DFT results

Task: estimate the hybrid DFT (HSE06) result for As1 K1 Sn1(10-10) (space group P63mc) (film thickness 3.6 Å).
Answer: calculated minimum direct band gap 1.340 eV

Task: estimate the rev-vdW-DF2 result for Sb_Se in S3 Se1 Ta1 W1 (space group P3m1) (1 in every 4 substituted).
Answer: density of states N(E) averaged over approximately E_F ± 0.4 eV 0.550 states/eV per atom

Task: estimate the AM05 result for Ge_i^{0} in Ge1 Si2 (space group Cm) (36-atom supercell, Ge-rich conditions) (remark: doubtful: it includes the strain energy of another functional's geometry).
Answer: energy of formation 2.65 eV

Q: What does PBE+D3(BJ) give for Zr2Pt3S3Se7 (space group P3m1)?
A: The ΔE_f is -0.80 eV/atom.